Computed values

## Ta2VNbO10 (Amm2)
WC results
remark: doubtful: the cell and its end members may not have kept one structure
mixing enthalpy with respect to Amm2 Ta3NbO10 and Amm2 V3NbO10: 15.48 meV per atom